{"compound": "reaction MoO2(acac)2* → MoO2(acac)* + acac* on Mo(110) precovered with 24.0 B per nm²", "system": "1.75 nm² cell, acac: acetylacetonate", "method": "rev-vdW-DF2", "remark": "the search may have missed a lower arrangement of the layer; the saddle is mainly another motion than the bond's breaking", "Mo-O distance in the transition state (breaking bond) [Å]": 2.28, "magnitude of the transition state's imaginary frequency (rigid slab) [cm-1]": 68, "net Bader charge on the adsorbate in the transition state [e]": -0.76, "zero-point correction to the forward barrier [eV]": -0.03}